Within r2SCAN, the monoclinic YSeS(100) surface (P21/c) is found to have an ionization potential of 6.36 eV.
Within r²SCAN+rVV10, tetragonal Hg9Po4Se5 (I-4m2) is found to have a volume of 32.8 A^3/atom.